Simulation summary

| Crystal | Case | Functional | Remark | Result |
|---|---|---|---|---|
| amorphous In-Ga-Zn oxide (In:Ga:Zn = 4:1:1) | O atom (bonded to 2 In and 2 Zn; 2.89 Å from the defect) at interstitial H (charge +1; as a hydroxyl; nearest metals Zn at 2.2 Å, Zn at 2.3 Å, In at 2.7 Å, In at 2.7 Å and In at 2.8 Å) | r2SCAN meta-GGA | not checked against measurements; a learned potential made the glass; includes a lasting rearrangement of the glass; without the cell's charged background, about 0.2 eV higher per unit of positive charge; with the core hole its sign may differ | initial-state O 1s core-level binding energy shift relative to the O average in the defect-free film -0.25 eV; defect-induced initial-state shift in the O 1s binding energy of the same atom -0.23 eV |
| InGaZnO4 (amorphous, quench rate = 270 K/ps) | O atom (bonded to 2 In, 1 Ga and 1 Zn; 3.93 Å from the defect) at interstitial H (charge -1; as H on metal; nearest metals In at 1.9 Å, In at 1.9 Å, Zn at 2.9 Å, Ga at 3.1 Å and Zn at 3.7 Å) | r2SCAN meta-GGA | not checked against measurements; a learned potential made the glass; usually not the lowest form at this charge; without the cell's charged background, about 0.2 eV higher per unit of positive charge; with the core hole its sign may differ | initial-state O 1s core-level binding energy shift relative to the O average in the defect-free film -0.14 eV; defect-induced initial-state shift in the O 1s binding energy of the same atom -0.07 eV |
| amorphous In-Zn oxide (In:Zn = 1:2) | O atom (neighbours Zn at 1.97 Å (which has 4 O), Zn at 1.98 Å (4 O), Zn at 2.00 Å (4 O), Zn at 2.02 Å (4 O)), defect-free, quenched sample 1 | r2SCAN meta-GGA | not checked against measurements; a learned potential made the glass | initial-state O 1s core-level binding energy shift relative to the O average in the defect-free film 0.40 eV |
| a-InGaZnO (In:Ga:Zn = 1:3:2) | O atom (bonded to 2 Ga and 1 Zn; 3.58 Å from the defect) at interstitial H (charge +1; as a hydroxyl; nearest metals Ga at 2.4 Å, Ga at 2.5 Å, Ga at 2.5 Å, Ga at 2.7 Å and In at 3.2 Å) | r2SCAN meta-GGA | not checked against measurements; a learned potential made the glass; without the cell's charged background, about 0.2 eV higher per unit of positive charge; with the core hole its sign may differ | initial-state O 1s core-level binding energy shift relative to the O average in the defect-free film 0.52 eV; defect-induced initial-state shift in the O 1s binding energy of the same atom 0.17 eV |